Computed values

hexagonal Ru3Ta in P6_3/mmc, hexagonal, neutral V(Ta) center, in the ruthenium-rich limit, using a cell of 24 atoms / TM (remark: doubtful: it includes the strain energy of another functional's geometry) / energy of formation 3.57 eV
rhombohedral Zn2PdMg4(0001) slab in R-3m, rhombohedral, 14.4-Å-thick slab / HSE06 hybrid DFT / work function Φ 3.38 eV
hexagonal Rh6MgSi4 in P-6m2, hexagonal, As(Si) center (9-fold site), substituted fraction x = 1/12 / r2SCAN meta-GGA / electronic density of states near the Fermi level (within about 0.4 eV) 0.354 states/eV per atom
Sc6NiGa2 in P-62m, neutral Sc vacancy (13-fold site), 27-atom cell / DFT (PBEsol) / electronic density of states near the Fermi level (within about 0.4 eV) 1.291 states/eV per atom / spin polarization around the Fermi energy 1.78 % / highest spin magnetic moment among all atomic sites 0.073 Bohr magnetons
triclinic Ti2Hf5C7 in P-1, triclinic, O(C) center (site 2 of 4), substituted fraction x = 1/14 / HISS / electronic density of states near the Fermi level (within about 0.4 eV) 0.104 states/eV per atom
tetragonal CuNiCo in P4/nmm, tetragonal / DFT (PBEsol) / lowest optical-branch frequency at the BZ center (negative for an imaginary mode) 109.5 cm-1
monoclinic Ta2Ba2O7 in C2/m, monoclinic, neutral V(Ta) center, 33-atom host supercell / DD-RSH-CAM / computed largest eigenvalue gap in the neighborhood of the Fermi level 6.054 eV / computed highest occupied to lowest unoccupied eigenvalue gap 6.054 eV / net spin magnetisation per cell 1 Bohr magnetons / highest spin magnetic moment among all atomic sites 0.426 Bohr magnetons
La2Pt3PdSn2 in P3m1, neutral La vacancy (8-fold site), 32-atom cell, from the pure elements / HSE06 hybrid DFT (remark: doubtful: it includes the strain energy of another functional's geometry) / energy of formation 4.27 eV
orthorhombic Ga6PAs3Sb2 in C222, orthorhombic, neutral V(Sb) center, 24-atom host supercell / TM (remark: doubtful: the moment doesn't fit the electron count, so bands are partly filled on this k-mesh) / net spin magnetisation per cell 0.662 Bohr magnetons / highest spin magnetic moment among all atomic sites 0.120 Bohr magnetons
tetragonal BiUTe(100) slab in P4/nmm, tetragonal, 6.5-Å-thick slab / PBEsol+D4 / electronic density of states near the Fermi level (within about 0.2 eV) 2.435 states/eV per atom / spin polarization around the Fermi energy 96.19 % / highest spin magnetic moment among all atomic sites 2.314 Bohr magnetons
trigonal RhNaK2H6 in P-3m1, trigonal, neutral V(H) center, 30-atom host supercell / r2SCAN meta-GGA / mean outward NN displacement Δr around the defect 0.014 Å / displacement d_max of the most displaced host atom 0.068 Å
CaIrGaAl in R3m, (11-20) surface, 8.5 Å film / r2SCAN meta-GGA / mean nearest-neighbour distance 2.575 Å / film thickness t from the outermost nuclear positions 6.534 Å / shortest interatomic distance d_min 2.413 Å